In₂Ga₈As₅Sb₅ (Cm, #8), +1% (001) biaxial strain by DFT (PBEsol) (remark: doubtful) => energy relative to the unstrained cell 1.515 meV/atom
Cs2PdI6 (I4/mmm), +1% biaxial strain in the (001) plane, other dimensions held by DFT (PBEsol) => energy relative to the unstrained cell 0.777 meV/atom, mean in-plane stress, positive in tension 0.325 GPa
AlGa₂N₃ (Cc, #9), -1.5% strain applied along the [100] axis by PET-OMat-S (machine-learned potential) => energy relative to the unstrained cell 2.350 meV/atom, uniaxial stress, positive in tension -4.379 GPa
wurtzite indium(III) nitride (P6₃mc, #186), -0.75% (11-20) biaxial strain by DFT (PBEsol) => energy relative to the unstrained cell 1.254 meV/atom, mean in-plane stress, positive in tension -1.601 GPa
In₂SeS (R3m, #160), (0001) plane strained biaxially by +2.25%, remaining dimensions unchanged by PBE+D3(BJ) => energy relative to the unstrained cell 7.432 meV/atom, mean in-plane stress, positive in tension 1.854 GPa
zinc-blende ZnSe (F-43m), -1% biaxial strain in the (111) plane by DFT (PBE) => energy relative to the unstrained cell 1.946 meV/atom, mean in-plane stress, positive in tension -1.220 GPa
BaAlGeH (P3m1), -2.25% uniaxial strain along [0001], other dimensions held by CHGNet 0.3.0 (machine-learned potential) => energy relative to the unstrained cell 1.426 meV/atom, uniaxial stress, positive in tension -0.933 GPa
Al₃P₂As (Imm2, #44), (001) plane strained biaxially by +2.4%, remaining dimensions unchanged by GFN1-xTB (tight binding) => energy relative to the unstrained cell 11.07 meV/atom, mean in-plane stress, positive in tension 3.220 GPa